Calculated properties

r²SCAN gives diffusion of interstitial Zr in c-boron arsenide (path: the lowest for long-range travel, charge 0) (remark: a doubtful electronic state; it may have changed its form; not checked against measurements) a lowest migration barrier over all orientations with uniaxial stress along [110] giving -1% strain of 2.392 eV and a lowest migration barrier over all orientations with uniaxial stress along [110] giving +1% strain of 2.264 eV.